{"formula": "bare ruthenium(0001)", "case": "(cyclopentadienyl)tris(dimethylamido)hafnium adsorbed on a full inhibitor layer of diethyl sulfide (bound by Et2S → C2H5S* + C2H5*; 2.5 per nm²), supercell area of 1.57 nm²", "xc": "r2SCAN+rVV10", "minimum Hf(molecule)–H(inhibitor) distance [angstrom]": 3.16, "height of the precursor Hf atom above the topmost heavy atom of the undisturbed layer [angstrom]": 2.7, "net molecular charge in the adsorbed state (Bader partitioning) [e]": 0.01}
{"formula": "carbon", "sg": "Fd3̄m, No. 227", "case": "Wᵢ, electrically neutral, 1x10^20 defects/cc", "xc": "PBEsol (partly with r2SCAN force constants) + T-matrix and Boltzmann transport", "remark": "the same calculation in r2SCAN missed its lab check; from a small supercell, whose images affect the defect strongly", "lattice thermal conductivity suppression (1 − κ_L/κ_L,0) at 300 K [%]": 85, "increase in inverse thermal conductivity at 300 K [m K/kW]": 2.5}
{"formula": "C2H2 adsorbed on Sc/Si-terminated ScSi(010) (axes c < a < b)", "xc": "detailed balance with unit sticking on rev-vdW-DF2", "remark": "this method missed its lab check on binding energies; the program warned about an electronic state", "log10 of the desorption rate constant in s⁻¹ at 200 °C": -4.8, "log10 of the desorption rate constant in s⁻¹ at 300 °C": -1.0, "log10 of the desorption rate constant in s⁻¹ at 400 °C": 1.6}
{"formula": "indium phosphide", "sg": "F4̄3m, No. 216", "case": "ordered alloy with carbon at a site fraction x = 1/8 on the indium sublattice, neutral In₇CP₈ supercell, space group F4̄3m, (111)[112̄] shear, all other stress components relaxed", "xc": "DFT (r2SCAN)", "remark": "not checked against measurements; earlier instabilities weren't tested", "τ_ideal (true shear stress, first peak) [GPa]": 2.75, "engineering shear strain γ at the ideal shear strength [%]": 21}
{"formula": "Ruddlesden-Popper phase Sr₂TiO₄", "case": "pseudomorphic (001) layer, in-plane strain ε_xx = ε_yy = +1%, I4/mmm, indexed on the ideal RP cell with b ≥ a", "xc": "DFT (LDA)", "remark": "the same calculation in r2SCAN+rVV10 missed its lab check; r2SCAN+rVV10 missed a lab check of how strain shifts anatase's soft mode", "soft-mode frequency (E ∥ a) [cm⁻¹]": 106, "soft TO mode frequency for E ∥ b [cm⁻¹]": 106, "soft-mode frequency along the c axis [cm⁻¹]": 224, "fractional soft-mode contribution to ε_ion along a": 0.87, "relative contribution of the soft mode to the lattice dielectric constant along b": 0.87, "soft-mode fraction of the ionic dielectric constant along c": 0.31}
{"formula": "formation of [SnF₂(OH)₄]²⁻ from [SnF(OH)₅]²⁻ and HF in aqueous solution with release of H₂O", "xc": "r2SCAN-D4/SMD//B3LYP-D4 with no outer waters", "remark": "not checked against measurements, and ωB97M-V/SMD's mean absolute error on binding constants is 8.1 log units", "decadic logarithm of K_eq at 25 °C": 10.9}
{"formula": "the gas-phase dissociation Zn(OiPr) → Zn + OiPr", "xc": "ωB97M-V//ωB97X-D3(BJ)", "remark": "not checked against measurements", "bond dissociation energy at 0 K [eV]": 1.19}
{"formula": "cubic yttrium oxide", "case": "Naᵢ", "xc": "hybrid DFT (HSE06)", "remark": "this charge state isn't settled", "nearest-neighbor Na-O distance (charge state +1) [angstrom]": 2.31, "nearest-neighbor Na-O distance (charge state -1) [angstrom]": 2.30}
{"formula": "hydroxylated monoclinic HfO2(-111), with 2.3 terminal OH, 2.3 bridging OH and 2.3 H2O per nm²", "case": "band of the O-H stretch of hydrogen-bonded OH2 bonded to Hf (3 modes per cell), 1.3 nm² cell", "xc": "r2SCAN+rVV10", "remark": "not checked against measurements", "surface-normal component of the infrared intensity per cell [km/mol]": 13}
{"formula": "titanium nitride", "sg": "Fm3̄m, No. 225", "case": "tungsten diffusion by exchange with a vacancy, replacing titanium, with a titanium-site vacancy as its partner", "xc": "DFT (r2SCAN)", "q_Bader(W) at the transition state [e]": 1.86, "magnetic moment of W at the transition state [μ_B]": 0.0, "defect relaxation volume in the saddle-point configuration [Å^3]": 5.3, "shortest W–N separation in the transition-state geometry [angstrom]": 1.89}
{"formula": "amorphous In-Ga oxide (In:Ga = 3:1)", "case": "O atom (neighbours In at 1.99 Å (which has 4 O), In at 2.05 Å (5 O), In at 2.13 Å (6 O); 2.01 Å from the defect) at an O vacancy (charge +2; the missing O was bonded to 3 In; nearest metals In at 2.2 Å, In at 2.3 Å, In at 2.3 Å, In at 3.6 Å and In at 3.6 Å)", "xc": "r2SCAN with a full core hole", "remark": "such values missed their lab check; a learned potential made the glass", "defect-induced shift of the same atom's O K-edge onset [eV]": 0.13, "O K-edge NEXAFS centroid shift referenced to the same atom without the defect [eV]": 0.41}
{"formula": "Mo substituting for Al at the Σ5 (210)[001] symmetric tilt grain boundary in L12 Al3Sc", "case": "substituting for Al 3.9 Å from the boundary plane, one solute atom per 1.12 nm²", "xc": "DFT (r2SCAN)", "remark": "not checked against measurements", "ΔE_seg from a substitutional site in bulk Al₃Sc (negative = attractive) [eV]": -0.37}
{"formula": "amorphous SiO2 with 4.1 OH per nm²", "case": "Si atom (in C5H15N2Si; bonded to 2 N and C, and to O of the surface) of the adsorbed product of the step O-H* + SiMe2(NMe2)2 → O-SiMe(NMe2)2* + CH4, coverage 0.69 per nm²", "xc": "PBEsol ΔSCF on r2SCAN+rVV10 geometries", "remark": "its lab check passed, but had no case like this; one small patch, and a learned potential made the glass; the surface is metastable, as it has a lower form; the product may have lower forms", "Si 2p3/2 XPS binding energy referred to the vacuum level of the surface before adsorption and calibrated to a single measured peak [eV]": 106.92, "ΔBE(Si 2p3/2) vs. the substrate peak [eV]": -1.67}
{"formula": "Σ3 (111)[11̄0] symmetric tilt grain boundary of CsCl-structured RuAl with substitutional Mn on Ru sites", "case": "number of solute atoms per unit GB area = 1.62 nm⁻²", "xc": "LDA + Landauer transport", "remark": "the same calculation in r2SCAN missed its lab check on pure metals' clean boundaries; what a magnetic solute adds depends strongly on the functional; may not be converged", "segregation-induced change in GB specific resistance [fΩ m²]": 0.020, "specific resistance [fΩ m²]": 1.50, "⟨R⟩, average electron reflection probability [%]": 67.6, "Landauer conductance per unit area [×10¹⁵ S/m²]": 0.4498}
{"formula": "isolated neutral Al–Cu diatomic system", "case": "lowest-energy state found, with respect to the isolated atoms", "xc": "scalar-relativistic r2SCAN", "remark": "not checked against measurements", "E_int at R = 0.2 Å [eV]": 7200.6, "E_int at R = 0.25 Å [eV]": 4575.4, "E_int at R = 0.3 Å [eV]": 2986.6, "E_int at R = 0.35 Å [eV]": 2020.4, "E_int at R = 0.4 Å [eV]": 1409.8, "E_int at R = 0.45 Å [eV]": 1009.7}
{"formula": "AlN(0001), with NH2 on three in four of the top Al atoms and NH3 on the rest", "case": "reaction NH2* + butanal → N=C4H8* + H2O, 1.00 nm² cell", "xc": "rev-vdW-DF2//r2SCAN+rVV10", "remark": "not checked against measurements; other bonds change too; the polar slab has an unscreened field", "adsorbed-product state energy with respect to the isolated reactants [eV]": -0.07, "energy of the separated products relative to the separated reactants [eV]": 0.18, "energy cost of desorbing the volatile by-product [eV]": 0.25}
{"formula": "nitrogen substituting for oxygen in amorphous indium zinc oxide with In:Zn = 2:1", "case": "O site, original bond lengths 1.90 Å (Zn), 2.05 Å (In), 2.08 Å (In), Fermi energy at the CBM, relative to ½N₂ and ½O₂", "xc": "HISS", "remark": "a learned potential made the glass; not checked against measurements, and a related check on crystals missed; a single hole may be bound too weakly; one site in one model", "formation energy in charge state 0 [eV]": 4.44}
{"formula": "diamond cubic Si", "sg": "Fd-3m", "case": "Sb on Si's site next to Zn on Si's site, charge 0, spin 1/2, about Cs symmetry, nucleus: Si with 4 Si at 2.35 to 2.36 Å, 3.79 Å from the atom with the most spin, mean of 2 alike, the higher in isotropic coupling's size of 2 such", "xc": "hybrid DFT (HSE06)", "remark": "probably depends on the cell's size; the isotropic part lacks core polarization", "smallest-magnitude principal value of the ²⁹Si hyperfine tensor [MHz]": -3.30, "median-magnitude eigenvalue of A(²⁹Si) [MHz]": -3.44, "largest-magnitude principal component of A(²⁹Si) [MHz]": -12.0}
{"formula": "gas-phase dissociation V(O)Me2⁺ → V(O)Me + CH3⁺", "xc": "ωB97M-V//ωB97X-D3(BJ)", "remark": "not checked against measurements", "energy change on dissociation at 0 K [eV]": 4.02}
{"formula": "gaseous InMe2(SMe)", "case": "name: (methanethiolato)dimethylindium", "xc": "ωB97X-D3(BJ)", "E_ZPE [eV]": 3.004}
{"formula": "amorphous In-Ga-Zn oxide (In:Ga:Zn = 5:1:6)", "case": "O atom (of a hydroxyl; neighbours Zn at 2.05 Å (which has 4 O), In at 2.10 Å (6 O), In at 2.54 Å (6 O); H at 0.971 Å; 0.97 Å from the defect) at interstitial H (charge +1; as a hydroxyl; nearest metals Zn at 2.2 Å, Zn at 2.5 Å, In at 2.6 Å, In at 2.7 Å and Ga at 2.9 Å)", "xc": "DFT (r2SCAN)", "remark": "not checked against measurements; a learned potential made the glass; without the cell's charged background, about 0.2 eV higher per unit of positive charge; with the core hole its sign may differ", "ΔE_B(O 1s, initial state) with respect to the pristine-film O average [eV]": 1.04, "O 1s binding energy shift without final-state effects, relative to the same atom in the absence of the defect [eV]": 1.71}
{"formula": "oxygen-deficient antipolar Pbca HfO₂ with cation fractions of 6.25% Gd and 3.12% Ti compensated by vacancies at 1.56% of the oxygen positions", "case": "0 GPa, Hf₂₉Gd₂TiO₆₃ quasirandom supercell, single configuration", "xc": "DFT (LDA)", "remark": "not checked against measurements", "pseudocubic lattice parameter, shortest axis [angstrom]": 4.981, "intermediate pseudocubic lattice parameter [angstrom]": 5.008, "largest pseudocubic lattice parameter [angstrom]": 5.189}
{"formula": "amorphous phase of InGaZnO₄ (3 K/ps quench)", "case": "O atom (bonded to 1 Ga and 3 Zn; 2.88 Å from the defect) at an O vacancy holding one H (charge +1; as H on metal; the missing O was bonded to 1 Ga and 2 Zn; nearest metals Ga at 1.5 Å, Zn at 2.0 Å, Zn at 2.6 Å, Ga at 2.9 Å and Ga at 2.9 Å)", "xc": "DFT (r2SCAN)", "remark": "not checked against measurements; a learned potential made the glass; includes a lasting rearrangement of the glass; without the cell's charged background, about 0.2 eV higher per unit of positive charge; with the core hole its sign may differ", "ΔE_B(O 1s, initial state) with respect to the pristine-film O average [eV]": 0.21, "O 1s binding energy shift without final-state effects, relative to the same atom in the absence of the defect [eV]": -0.05}
{"formula": "bare copper(111)", "case": "reaction [C2H5O]* + MoCl5 → Cl* + [C2H5O]MoCl4* at a full inhibitor layer of ethanol (bound by EtOH → C2H5O* + ½ H2; 4.7 per nm²), surface cell area 1.48 nm², p = 10 Pa", "xc": "transition-state theory on optB88-vdW//r2SCAN+rVV10", "remark": "not checked against measurements; no saddle was found; the products lie above the transition state; with estimated vibrations", "log10 of the site-normalised forward rate (s⁻¹) at 400 °C, reverse step neglected": 4.1}
{"formula": "H-covered 4H-SiC(0001)", "case": "neutral P atom on C's site, 0.98 nm² cell", "xc": "r2SCAN+rVV10", "remark": "a state is metallic, and so sensitive to the k-mesh", "change in the cell's outward dipole (with P in the second atomic layer, from the slab with P in the sixth atomic layer) [e Å]": 0.19, "change in the cell's outward dipole (with P in the fourth atomic layer, from the slab with P in the sixth atomic layer) [e Å]": 0.07}
{"formula": "isolated neutral Se–Pd diatomic system", "case": "lowest-energy electronic state found", "xc": "scalar-relativistic r2SCAN", "remark": "the basis may hold a barely bound electron too tightly", "energy spacing of the two most stable electronic configurations identified at an interatomic distance of 0.35 Å [eV]": 0.83}
{"formula": "4H-silicon carbide", "case": "nearest-neighbor F_{C}–Fᵢ pair, 4H polytype, charge +1, spin 1/2, on the quasi-cubic site of C, about C1 symmetry, nucleus: Si with 1 F at 1.76 Å and 3 C at 1.83 to 1.85 Å, 3.51 Å from the atom with the most spin", "xc": "hybrid DFT (HSE06)", "remark": "probably depends on the cell's size", "Voronoi spin population of the atom [electrons]": 0.045, "l = 0 projected spin population in the atom's PAW sphere [electrons]": 0.002, "N_p↑ − N_p↓ in the atom's PAW sphere [electrons]": 0.023}
{"formula": "F-terminated α-Al₂O₃(0001) (15.3 F/nm²)", "case": "reaction Al* + F* + CH3OH(g) → Al(OCH3)* + HF(g) at a top Al atom (originally bonded to 3 O and 3 F), cell area 1.37 nm²", "xc": "HSE06-D3(BJ)//r2SCAN+rVV10", "remark": "not checked against measurements", "reaction energy of ligand uptake [eV]": 0.08}
{"formula": "GaN(10-10), with one OH on each top Ga and one H on each top N", "case": "etch step *Ga + *OH + HI(g) → *Ga-I + H2O(g) (HI turning OH into H2O), 0.99 nm² cell", "xc": "r2SCAN+rVV10", "remark": "not checked against measurements", "energy of the separated products relative to the separated reactants [eV]": -0.70}
{"formula": "N at the Σ17 (530)/[001] STGB of body-centered cubic Mo", "case": "one solute per 0.87 nm² of boundary area", "xc": "DFT (r2SCAN)", "remark": "not checked against measurements", "solute segregation energy at the fracture surface, lowest-energy site of both surfaces, relative to an interstitial site in bulk Mo (negative means attraction to the surface) [eV]": -2.77}
{"formula": "the gas-phase reaction IrO3 → IrO2 + O", "xc": "ωB97M(2)//PBE0-D3(BJ)", "remark": "not checked against measurements", "Δ_rH(298 K) [kJ/mol]": 408.5}
{"formula": "gaseous InMe3(NH3)", "case": "name: amminetrimethylindium", "xc": "ωB97M-V without VV10//ωB97X-D3(BJ)", "permanent dipole moment [D]": 4.11}